DFT results

YSc₃S₄ (#221) / r2SCAN meta-GGA / ρ_calc: 3.902 g/cc / average nearest-neighbor distance: 2.656 Å / lattice parameter a: 5.311 Å / Sc–neighbour distance averaged over the 6 closest atoms: 2.656 Å / Y–neighbour distance averaged over the 6 closest atoms: 2.656 Å
Na₃PO₄ (#121) / r2SCAN meta-GGA / ρ_calc: 2.522 g/cc / average nearest-neighbor distance: 1.827 Å / lattice parameter a: 4.900 Å / lattice parameter c: 8.993 Å / ⟨d⟩ from the Na site to its 4 NNs: 2.289 Å